Computed values

When a pair of substitutional titanium (replacing iridium) and interstitial carbon atoms in cubic Ir (Fm-3m) (108-site supercell, 2.14 Å apart, sharing 4 host neighbours, C beside 5 Ir) is calculated with PBEsol on rescaled r2SCAN geometries (remark: not checked against measurements; the interaction reaches far, so further shells and periodic images may matter), the binding energy (positive if they attract) is 0.310 eV.